formula; symmetry; system; functional; remark; defect formation energy with EF halfway between the VBM and CBM [eV]
1T-ZrS2; P-3m1; Zr vacancy, in the growth that favours it most; r²SCAN+rVV10 with HSE06 band edges; -; 3.47
TiSrSiO₅; C2/c; Va_Ti, growth conditions most conducive to defect formation; r²SCAN with HSE06 band edges; further charges may be stable; 5.61
Be2SnGeP4; I-4; Al on Ge's site, in the growth that favours it most; r²SCAN with HSE06 band edges; -; -0.02
Ca₅B₃O₉F; Cm; Va_O, 4b position, fractional coordinates 0.43, 0.23, 0.24, optimal growth conditions for forming the defect; r²SCAN with HSE06 band edges; further charges may be stable; 1.28